Calculated properties

With r2SCAN+rVV10, we obtain for the etch step F2(g) → F (on its neighbour Si) + F (on the site's own Si), with the surface's Si-Si and Si-Si (the named bond) parted, and Si-Cl formed (the first reaction of F2 near the Si-Si back bond of (*Si)2SiCl2; once the site has reacted with 1 Cl2) on Si(111) capped by a monolayer of Cl, one on each topmost Si (1.15 nm² surface cell) (remark: a structure isn't fully relaxed; an adsorbed atom starts beneath the surface; includes the strain of a crowded layer) a zero-point energy correction to the activation barrier, relative to the adsorbed state of -0.03 eV and a ZPE(TS) − ZPE(separated reactants) of -0.02 eV.

Calculations on diffusion of the interstitial H along the (131) twin boundary in C54 TiSi2 (with a the shortest axis and c the longest) with r²SCAN (remark: not checked against measurements) yield an Em along [101̄] of 0.77 eV, an in-plane diffusion barrier ⊥ [101̄] of 0.78 eV, a minimum migration barrier over directions, relative to the bulk value of 0.38 eV and a migration barrier in the easiest direction minus the bulk's, plus the segregation energy of 0.10 eV.

Calculations on bulk GaSb (F-43m) in which 3.12% of the antimony sites are occupied by tin (impurity density 5.5×10²⁰ cm⁻³) (neutral dopants in a periodic supercell, lattice constants fixed at the undoped r2SCAN+rVV10 values, without SOC) with r²SCAN (remark: the same calculation in HSE06 missed its lab check) yield an energy upshift ΔE of the fundamental absorption edge of 0.458 eV, a hole optical effective mass of 0.318 m_e and an unscreened plasma energy ħω_p of 1.54 eV.

Calculations on Ru incorporated on the Ti sublattice (Ru_Ti) in tetragonal SrTiO₃ (#140) (charge 0, spin 1, about C1 symmetry, nucleus: Ru with 6 O at 1.90 to 2.01 Å, part of the defect and with the most spin) with HSE (remark: transition-metal guests' couplings missed their lab check; some of the distortion may be the host's own; the orbital term is left out, and may be large) yield a one third of the trace of the ¹⁰¹Ru hyperfine tensor of 72.6 MHz and a ¹⁰¹Ru uniaxial hyperfine parameter (A∥ − A_iso)/2 of -17.9 MHz.

Calculations on the 72 In atoms in In₂O₃ in the amorphous state (defect-free, melt-quenched sample 5) with r²SCAN (remark: not checked against measurements; a learned potential made the glass) yield a mean In 1s core-level binding-energy shift in the initial-state approximation for the 24 sites bonded to 5 O, with respect to the mean of all In sites of 0.02 eV and a mean In 1s core-level binding-energy shift in the initial-state approximation for the 46 sites bonded to 6 O, with respect to the mean of all In sites of -0.03 eV.

With r2SCAN ΔSCF on r2SCAN+rVV10 geometries, we obtain for a Si atom (bonded to N and 3 C) of intact adsorbed SiMe3(NMe2) on pristine InP (110) facet (areal coverage of 0.68 per square nanometer) (remark: its lab check passed, but had no case like this) a BE(Si 2p3/2) relative to E_vac of the surface prior to adsorption (single-line experimental calibration) of 106.08 eV.

Calculations on Y on Sn's site in rutile SnO2 (P42/mnm) (charge 0, spin 1/2, about Cs symmetry, nucleus: Sn with 6 O at 1.99 to 2.15 Å, 2.15 Å from the atom with the most spin) with PBEsol on HSE06 geometries (remark: the isotropic part lacks core polarization) yield an isotropic ¹¹⁹Sn hyperfine coupling constant A_iso of 128 MHz and an A_dip(¹¹⁹Sn) (A∥ = A_iso + 2A_dip) of 2.96 MHz.

Calculations on the gas-phase ion-pair formation e⁻ + InF3(NCMe) → InF3⁻ + MeCN⁺ + e⁻ (NCMe: acetonitrile) with CCSD(T)//ωB97X-D3(BJ) (remark: not checked against measurements) yield a thermodynamic energy threshold E_thr at 0 K of 10.83 eV.

Calculations on the reaction O-HfCl3* + H2O → O-HfCl2(OH)* + HCl (co-reactant's ligand exchange; following O-H* + HfCl4 → O-HfCl3* + HCl; the grafted Hf is bonded to one O and one OH of the surface) on a-InGaZnO₄ with 6.9 OH/nm² (1.16 nm² surface cell) with transition-state theory on rev-vdW-DF2//r2SCAN+rVV10 (remark: r2SCAN+rVV10 missed its lab check on barriers; a higher saddle may lie on the way; one patch of a glass that a learned potential made; other bonds change too; the products lie above the transition state; the reference surface relaxed to a lower form; the saddle may be that of another motion) yield a log10 of the reaction rate per free site in s⁻¹ from the gas at 1 Torr and 300 °C of 2.4, a log10 of the reaction rate per free site in s⁻¹ from the gas at 1 Torr and 400 °C of 2.6, a base-10 logarithm of the rate constant (s⁻¹) at 100 °C, with the adsorbed state as the initial state of -1.1, a base-10 logarithm of the rate constant (s⁻¹) at 200 °C, with the adsorbed state as the initial state of 2.1, a base-10 logarithm of the rate constant (s⁻¹) at 300 °C, with the adsorbed state as the initial state of 4.2 and a base-10 logarithm of the rate constant (s⁻¹) at 400 °C, with the adsorbed state as the initial state of 5.7.

Calculations on N2 adsorbed on Ru(0001) precovered with 3.1 Me-amd per nm² (1.59 nm² cell, Me-amd: N,N'-dimethylacetamidinate) with RPBE//rev-vdW-DF2 (remark: the same calculation in rev-vdW-DF2 missed its lab check on clean surfaces) yield an adsorbate binding energy (negative = attractive) of 0.13 eV.

Calculations on a gain peak (mostly the antisymmetric N-C stretch of CH2 bonded to C and N) in the infrared difference spectrum (after less before, reacting groups only, field normal to the surface, 20 cm-1 line width) of the step O-H* + SiMe3(NC4H8) → O-SiMe2(NC4H8)* + CH4 on α-cristobalite SiO₂(101) slab bearing 4.9 single silanols (≡Si-OH) per square nanometer of surface (cell area 1.6 nm²) with r2SCAN+rVV10 (remark: such values missed their lab check in r2SCAN+rVV10; the product may have lower forms) yield a harm. freq. of 1084 1/cm.

Calculations on Os on Mg's site in MgO (Fm-3m) (charge +1, spin 1/2, about D4h symmetry, nucleus: Os with 6 O at 2.07 to 2.14 Å, part of the defect and with the most spin) with DD-PBE0 on HSE06 geometries (remark: transition-metal guests' couplings missed their lab check; the orbital term is left out, and may be large; the isotropic part lacks core polarization) yield a dipolar hyperfine coupling constant T of ¹⁸⁹Os (A∥ = A_iso + 2T) of -86.9 MHz.

With HSE06 on r2SCAN+rVV10 geometries, we obtain for B3-type AlN with cation-site occupancies of 4.17% Zn and 4.17% Ge (zero stress, one Al₄₄Zn₂Ge₂N₄₈ special quasirandom structure (SQS)) (remark: not checked against measurements) an energy referenced to the wurtzite polymorph of 55.1 meV per formula unit.

Calculations on SiCl₄* dissociation to SiCl₃* + Cl* on the (112) face of Si-terminated tetragonal MoSi₂ carrying 8.1 CO per nm² (surface cell area 1.24 nm²) with r2SCAN+rVV10//rev-vdW-DF2 (remark: the same calculation in rev-vdW-DF2 missed its lab check on clean surfaces' barriers; the surface itself rearranges; the layer rearranges into a lower form than its reference; an adsorbed state may be short-lived; the layer has a lower arrangement that the search missed; counts from the reactant's rearranged layer; the top may be too high, as its layer is in a higher form than the reactant's; may include a further rebuilding of the surface) yield an activation energy from the adsorbed reactant of 1.38 eV.

With r2SCAN+rVV10 with HSE06 band edges, we obtain for As on Sb's site in stibnite Sb2S3 (Pnma) (on the 4c site with 5 S neighbours at a mean 2.70 Å) (remark: a charge may not be stable) an ε(2+/0) − Ev of 0.21 eV, an Ec − ε(2+/0) of 1.62 eV, an ε(0/2−) − Ev of 1.64 eV and an Ec − ε(0/2−) of 0.19 eV.

With HSE, we obtain for Pb on Al's site in InAl3As4 (P-43m) (an ordered alloy) (remark: spin-orbit coupling matters here, and is left out; this method missed its lab check) an ε(+/0) − Ev of 1.41 eV, an Ec − ε(+/0) of 0.74 eV, an ε(0/−) − Ev of 1.78 eV and an Ec − ε(0/−) of 0.37 eV.

Calculations on Br-substituted H/4H-SiC(0001̄) (one H atop each outermost C, 3.1 H per nm² replaced) (0.98 nm² surface cell) with r2SCAN+rVV10 (remark: on the hexagonally stacked one of this polytype's two terraces) yield a number of severed backbonds in the slab cell of 0.

Calculations on a Hf atom (in C12H33HfN4; bonded to 4 N, and to O of the surface) of reacted Hf(NEtMe)4 (turned into C12H33HfN4 (with H from the slab, on O)) on β-Si3N4(0001) with 6.0 OH and 6.0 NH per nm² (coverage 0.67 per nm²) with r2SCAN+rVV10 (remark: the surface is metastable, as it has a lower form; other products may be lower) yield a d_min(Hf–N) of 2.02 Å, a d_max(Hf–N) of 2.40 Å, a hafnium–oxygen bond distance to the surface of 2.17 Å and a vertical distance above the highest heavy atom of the adsorbate-free surface of 2.2 Å.

Calculations on the gas-phase dissociation CrO2H(NMe2) → CrO2(NMe2) + H with CCSD(T)//ωB97X-D3(BJ) (remark: not checked against measurements; some of this molecule's thresholds have a large triples correction; spin-contaminated) yield a bond dissociation energy at 0 K of 2.70 eV.

Calculations on Ga+V co-substituted HfO₂ with the tetragonal P42/nmc structure (cation-site fractions: 9.38% Ga, 9.38% V) (zero stress, one Hf₂₆Ga₃V₃O₆₄ special quasirandom structure (SQS)) with HSE (remark: the same calculation in r2SCAN+rVV10 missed its lab check; the tetragonal cell is distorted, and is tetragonal only on average) yield a mean static dielectric constant at fixed strain of 25.9, a minimum principal static dielectric constant (clamped, constant strain) of 17.3, an intermediate principal value of the clamped static dielectric tensor of 26.1 and an ε_max^S (static, largest principal value) of 34.3.

With HSE06 (relaxed in HSE06), we obtain for H_i defect in amorphous In-Ga oxide, cation ratio In:Ga = 1:2 (180-atom supercell, sample 2) (remark: a learned potential made the glass; the activation energy is too high, to judge by measurements) an activation energy for long-range migration out of the deepest trap site, charge +1 of 1.19 eV.

Calculations on an O atom (bonded to 2 In and 1 Ga; 2.42 Å from the defect) at interstitial H (charge +1; as a hydroxyl; nearest metals Zn at 2.3 Å, In at 2.6 Å, In at 2.6 Å, In at 2.6 Å and In at 3.0 Å) in non-crystalline In–Ga–Zn oxide with [In]:[Ga]:[Zn] = 3:1:1 with HSE06 on r2SCAN geometries (remark: such values missed their lab check; a learned potential made the glass; the structure isn't a minimum in HSE06; includes a lasting rearrangement of the glass; the sign means little, as η is near 1) yield a C_Q (e²qQ/h) of ¹⁷O of 4.93 MHz.

Calculations on Ti(CH₃)Cl₃ + Al(C₂H₅)₃ → Ti(C₂H₅)Cl₃ + Al(C₂H₅)₂(CH₃) (gas-phase ligand exchange) with CCSD(T)//ωB97X-D3(BJ) (remark: not checked against measurements) yield a ΔHr(T = 298 K) of -16.4 kJ/mol.

With r2SCAN with HSE06 band edges, we obtain for Re incorporated on the Al sublattice (Re_Al) in ordered In₀.₁₂₅Al₀.₈₇₅N (#8) (ordered alloy, Wyckoff position 4b coordinated by 4 N atoms at 1.90 Å on average, using elemental reservoirs) (remark: not checked against measurements) a defect formation enthalpy with the Fermi energy at midgap of 5.91 eV and an equilibrium charge state for a mid-gap Fermi level of 2 e.

Calculations on carbon interstitial in an asymmetric Σ27 CSL boundary of fcc iridium, misorientation angle 35.4°, boundary planes (1 4̄ 1)/(1̄1 4̄ 5) (ML-potential energy ranking 105 of 148 (1 = lowest energy), solute loading 1.06 atoms per nm²) with r²SCAN yield a minimum C-Ir distance of 1.98 Å, a q_Bader(C solute) of -0.64 e and a carbon solute atomic volume from Voronoi tessellation of 8.8 Å3.

Calculations on an O atom (bonded to 3 Ga; 3.34 Å from the defect) at interstitial H (charge +1; as a hydroxyl; nearest metals Ga at 2.4 Å, Zn at 2.5 Å, Zn at 2.5 Å, Ga at 2.6 Å and Ga at 2.8 Å) in amorphous Ga-Zn-O with Ga:Zn = 5:1 with HSE06 on r2SCAN geometries (remark: such values missed their lab check; a learned potential made the glass) yield a C_Q (e²qQ/h) of ¹⁷O of 3.52 MHz.

Calculations on the reaction OH* + MeOH → OMe* + H2O (surface group's replacement) on hydroxylated β-Ga₂O₃(010) with a terminal-OH coverage of 5.8 per nm² and a bridging-OH coverage of 5.8 per nm² (1.37 nm² surface cell) with rev-vdW-DF2//r2SCAN+rVV10 (remark: not checked against measurements) yield an E_ads of the unreacted molecule (negative = bound) of -0.82 eV, a reaction energy from separated reactants to separated products of 0.00 eV, an energy change from separated reactants to products still adsorbed on the surface of -0.57 eV and an energy needed to release the adsorbed product into the gas phase of 0.58 eV.

Calculations on a surface Pt atom (bonded to 9 Pt, and to N of the adsorbate; 0.1 Å above the adsorbate-free surface's top heavy atom) beside reacted N2O (split into N2 (on Pt) and O (on Pt)) on pristine Pt(111) (areal coverage of 0.94 per square nanometer) with PBEsol ΔSCF on r2SCAN+rVV10 geometries (remark: other products may be lower) yield a BE(Pt 4f7/2) relative to the Fermi edge with single-line experimental calibration of 71.52 eV and a ΔBE(Pt 4f7/2) vs. the substrate peak of 0.46 eV.

Calculations on the elementary step MoI₄* → MoI₃* + I* on the Si termination of Mo₃Si(110) at 7.4 nm⁻² Cl precoverage (surface cell area 1.35 nm²) with harmonic transition-state theory on rev-vdW-DF2 (remark: this method missed its lab check on clean surfaces' barriers; the layer rearranges into a higher form than its reference, and a lower one may exist; may be too fast, as any rise to the separated fragments isn't counted) yield a log10 of the rate constant of the forward reaction in s⁻¹ at 200 °C of 9.1, a log10 of the rate constant of the forward reaction in s⁻¹ at 300 °C of 9.7 and a log10 of the rate constant of the forward reaction in s⁻¹ at 400 °C of 10.1.

Calculations on a supported W_5 cluster on bare m-WO₃(001) (lowest in energy among the flat-lying isomers) with r2SCAN+rVV10 (remark: an atom lies within the surface; the flat form isn't level) yield a min. d(W–W), intracluster of 2.37 Å, a minimum distance to surface O atoms of 1.94 Å, a Bader net charge on the supported cluster (positive = electron-deficient) of 4.15 e, a total Hirshfeld spin moment of the cluster of 0.2 μ_B and a metal–support adhesion energy of the whole cluster, with the free cluster held in its adsorbed shape (positive if bound) of 13.44 eV.

With r2SCAN+rVV10//rev-vdW-DF2, we obtain for the reaction Sc(N(CH3)2)3* → Sc(N(CH3)2)2* + N(CH3)2* on Al/Sc-terminated Al3Sc(111) precovered with 15.3 Al per nm² (surface cell area 2.03 nm²) (remark: the same calculation in rev-vdW-DF2 missed its lab check on clean surfaces' barriers; the surface itself rearranges; only an estimate, as no saddle converged) an apparent activation energy relative to the gas-phase reactant of -3.27 eV and an ETS(covered) − ETS(clean), both relative to the gas phase of -1.07 eV.

With HSE06 ΔSCF on r2SCAN+rVV10 geometries, we obtain for a surface N atom (bonded to 2 H and Ga, and to Hf of the adsorbate; donating an H bond to N; 0.1 Å above the adsorbate-free surface's top heavy atom) beside the adsorbed product of the step N-H* + Hf(NMe2)4 → N-Hf(NMe2)3* + HNMe2 on GaN(10-10), with one NH2 on each top Ga and one H on each top N (coverage 1.01 per nm²) (remark: its lab check passed, but had no case like this; the product may have lower forms) a BE(N 1s) relative to E_vac of the surface prior to adsorption (single-line experimental calibration) of 402.42 eV and a ΔBE(N 1s) vs. the substrate peak of 1.24 eV.